Computed values

Calculations on Ba2RhTaO6 [Fm-3m] with DFT-r2SCAN yield a volume per atom of 13 Å³/atom. Calculations on LaCu2Au4 [Pnma] with DFT-r2SCAN yield a volume per atom of 18 Å³/atom. With r²SCAN+rVV10, we obtain for RhAu3Sb2 [P21/m] a volume per atom of 20 Å³/atom. With DFT-r2SCAN, we obtain for Ir4Ge3 [C2/m] a volume per atom of 15 Å³/atom. With SCAN, we obtain for Ba8Se5S2 [I4/mmm] a volume per atom of 38 Å³/atom. With DFT-r2SCAN, we obtain for LiBaLaIrO6 [F-43m] a volume per atom of 12 Å³/atom. With DFT-r2SCAN, we obtain for V4ZnSi3 [C2/m] a volume per atom of 13 Å³/atom. With DFT-r2SCAN, we obtain for ScZn2Ga [P3] a volume per atom of 17 Å³/atom. Calculations on MoFePt2 [I4/mmm] with DFT-r2SCAN yield a volume per atom of 15 Å³/atom. With r²SCAN+U+rVV10, we obtain for MnGeTeO6 [P321] a volume per atom of 11 Å³/atom. With r²SCAN+rVV10, we obtain for Bi2IrO7 [P21/c] a volume per atom of 13 Å³/atom. Calculations on Pt3GeSe5 [P-1] with r²SCAN+rVV10 yield a volume per atom of 21 Å³/atom. Calculations on InTiF4 [Cmc21] with r²SCAN+U yield a volume per atom of 16 Å³/atom. Calculations on Mg3TaO5 [C2/m] with DFT-r2SCAN yield a volume per atom of 11 Å³/atom. With DFT-r2SCAN, we obtain for Ba3ZrO5 [Pnma] a volume per atom of 19 Å³/atom. With DFT-r2SCAN, we obtain for ZnHfN [P3m1] a volume per atom of 13 Å³/atom. With DFT-r2SCAN, we obtain for MnGaB [Pnma] a volume per atom of 11 Å³/atom. With DFT-r2SCAN, we obtain for GaHfN2 [P63/mmc] a volume per atom of 15 Å³/atom. With r²SCAN+rVV10, we obtain for NaLi3Ca3B21AsF [P4/mmm] a volume per atom of 11 Å³/atom. With DFT-r2SCAN, we obtain for K2Nb4O11 [C2/c] a volume per atom of 12 Å³/atom. Calculations on In3WN5 [P21] with DFT-r2SCAN yield a volume per atom of 16 Å³/atom. With r²SCAN+U+rVV10, we obtain for AgMnSbO4F2 [P-1] a volume per atom of 12 Å³/atom. With r²SCAN+rVV10, we obtain for CsEu2F7 [C2/m] a volume per atom of 18 Å³/atom. With DFT-r2SCAN, we obtain for Sc4ZrN2 [P3m1] a volume per atom of 17 Å³/atom.